crystal	symmetry	system	theory	remark	result
Mn₃Fe₂Co₂	Fmmm	-	GGA-PBEsol	-	lowest zone-center optical phonon frequency (negative if imaginary) -108.1 cm^-1
fergusonite LuNbO4	C2/c	+1% uniaxial strain along [010]	HSE12s+SOC	-	atomic volume 11.8 Å3/atom
monoclinic NiWO₄	-	biaxial ε_∥ = +2%, (010) plane	LAK	-	total magnetic moment per atom 0.33 Bohr magnetons per atom
Pt₂NiAgCo₈	P2/m	uniaxially strained by +2% along [010]	HSE	-	calculated band gap 0.00 eV
Eu₄PdCuZn₂	P-6m2	-	rVV10	doubtful	electronic DOS in a window of about ±0.2 eV centered on the Fermi energy 1.416 states/eV per atom
La₂SnI₂	R-3m	-	PET-OMat-S+D3(BJ) (machine-learned potential)	-	bulk elastic modulus 20 GPa
Mn₂Cu₉Sb	P4/mmm	under an applied pressure of 1.5 GPa	OFR2	-	atomic volume 12.7 Å3/atom
CaLaGaPb	Amm2	-	GGA-PBEsol	-	atomic volume 29.2 Å3/atom
TiFe₂In	P4/mmm	-	HSE	doubtful	calculated band gap 0.00 eV
AuCu5P	P4/mmm	-	r²SCAN	doubtful: two programs disagree under PBEsol	refractive index n (λ = 193 nm) 1.370
Ca4PdS6	R-3c	-	SevenNet-l3i5+D3(BJ) (machine-learned potential)	-	bulk elastic modulus 58 GPa
InGa₇Se₅S₃	P3m1	-	PBE0	-	calculated band gap 2.57 eV
Ag₄Mg₅Tl	P4/mmm	-	SCAN+rVV10	-	electronic DOS in a window of about ±0.2 eV centered on the Fermi energy 0.265 states/eV per atom
Cu₄AgGa	Cmmm	-	HSE	-	lowest zone-center optical phonon frequency (negative if imaginary) -44.99 cm^-1
RbPuCO₅	P6₃/mmc	-	MACE-MPA-0 (machine-learned potential)	-	bulk elastic modulus 34 GPa
2H-TaSe2	P63/mmc	+2.4% uniaxial strain along [1-100]	rVV10	-	electronic DOS in a window of about ±0.2 eV centered on the Fermi energy 0.874 states/eV per atom; strain-induced change in total energy 5.041 meV/atom; uniaxial normal stress (compression negative) 2.957 GPa
HfZrTi₂N₄	R3m	under an applied pressure of 3 GPa	r²SCAN	-	ΔV/V_0 -1.056 %
Sn₅Pb₄Si	Cm	-	r²SCAN	-	electronic DOS in a window of about ±0.2 eV centered on the Fermi energy 0.132 states/eV per atom
Ge3Sn8C	P3m1	-1.5% biaxial strain in the (0001) plane	r²SCAN	-	atomic volume 28.2 Å3/atom
Nb₃CrAl₂C₂	P3m1	-	SevenNet-0 (machine-learned potential)	-	lowest zone-center optical phonon frequency (negative if imaginary) 57.69 cm^-1
Hf₄ScGaN₂	P-6m2	uniaxially strained by -1% along [1-100]	GGA-PBEsol	-	electronic DOS in a window of about ±0.2 eV centered on the Fermi energy 0.598 states/eV per atom; strain-induced change in total energy 1.346 meV/atom; uniaxial normal stress (compression negative) -2.458 GPa
CoRh3Cu4Al8	Imm2	+1.5% biaxial strain in the (001) plane, other dimensions held	PET-OMat-S (machine-learned potential)	-	strain-induced change in total energy 6.552 meV/atom; mean in-plane stress (negative in compression) 5.064 GPa
Cs2BaPb2Te4	C2/m	-	HSE	-	ΔH_f -1.05 eV per atom
YWN₃	C2/m	-	GGA-PBEsol	-	atomic volume 14.1 Å3/atom